Co3Au3Sn2 [Pm, #6] was studied in r²SCAN, where its net moment equals 0.0 μB/atom.

Within r²SCAN, Pb2VO4 [I4/mmm, #139] (on the lattice of Ba2VO4) is found to have a net moment of 0.1 μB/atom.

Within r²SCAN, ordered Fe2CoSi0.5Ge0.5 [P-4m2, #115] (+4.5% shear strain between [001] and [100]) is found to have a net moment of 1.4 μB/atom.

PdNO2F6 [Cmmm, #65] was studied in DFT-LDA, where its net moment equals 0.1 μB/atom.